DFT results

We ran DFT (r2SCAN) on Au replacing Ir in A15 Nb₃Ir (1-in-8 replacement) and found that its average DOS within approximately ±0.4 eV of the Fermi level is 0.722 states/eV per atom.
We ran DFT-PBE on Cu replacing Si (next to 2 Co and 2 Ni) in CoNi₂Si₆ in Immm (1-in-24 replacement) and found that its average DOS within approximately ±0.4 eV of the Fermi level is 0.211 states/eV per atom.
We ran AM05 on CaF2-type cobalt disilicide and found that its average DOS within approximately ±0.4 eV of the Fermi level is 0.353 states/eV per atom.
When Ti6BSi2 in P-62m is calculated with DFT (r2SCAN), the average DOS within approximately ±0.4 eV of the Fermi level is 0.624 states/eV per atom.
When a 2D sheet of NbSnS₄ is calculated with DFT-PBE, the average DOS within approximately ±0.4 eV of the Fermi level is 0.356 states/eV per atom.
We ran DFT-PBE on La substituting for Sr in BaSrNb2O6 in Fm-3m (1 in 4) (remark: doubtful) and found that its average DOS within approximately ±0.4 eV of the Fermi level is 0.313 states/eV per atom.
When YNi4B in P6/mmm is calculated with DFT-PBEsol, the average DOS within approximately ±0.4 eV of the Fermi level is 0.561 states/eV per atom.
When As replacing Te (next to 3 Ta) in TaW₃S₆Te₂ in P3m1 (1-in-6 replacement) is calculated with r²SCAN+D3(BJ), the average DOS within approximately ±0.4 eV of the Fermi level is 0.246 states/eV per atom.
When Zr₂CN in P4/mmm is calculated with DFT (r2SCAN), the average DOS within approximately ±0.4 eV of the Fermi level is 0.235 states/eV per atom, the Voigt–Reuss–Hill shear modulus is 185.2 GPa, the Young's modulus E in the Hill approximation is 445.0 GPa, the enthalpy of mixing ΔH_mix from the Fm-3m end members ZrN and ZrC is -55.23 meV per atom, the Poisson's ratio νH in the Hill approximation is 0.202 and the polycrystalline longitudinal elastic wave velocity vl is 8.477 km/s.
When Ca4AlBi in P4mm is calculated with LAK (remark: doubtful), the average DOS within approximately ±0.4 eV of the Fermi level is 0.596 states/eV per atom.
We ran DFT (r2SCAN) on S replacing C in rock-salt hafnium carbide (1-in-27 replacement) and found that its average DOS within approximately ±0.4 eV of the Fermi level is 0.134 states/eV per atom.
When N replacing C (next to 1 Hf and 3 Mo) in Hf₂MoSiC₄ in P3m1 (1-in-16 replacement) is calculated with DFT-PBEsol, the average DOS within approximately ±0.4 eV of the Fermi level is 0.299 states/eV per atom.